First-principles data

Formula	Space group	Functional	Shear modulus [GPa]	Young's modulus [GPa]
Mn3Pd	P6_3/mmc, #194	DFT-r2SCAN	54	138